## amorphous InGaZnO4 generated with a cooling rate of 3 K/ps, O atom (bonded to 2 In, 1 Ga and 1 Zn; 3.05 Å from the defect) at an O vacancy (charge +2; the missing O was bonded to 1 In and 2 Ga; nearest metals Ga at 2.2 Å, In at 2.5 Å, Ga at 2.7 Å, Ga at 3.2 Å and In at 3.7 Å)
r2SCAN results
remark: such values missed their lab check; a learned potential made the glass; includes a lasting rearrangement of the glass; the sign means little, as η is near 1
¹⁷O C_Q: 3.00 MHz
quadrupolar asymmetry: 0.94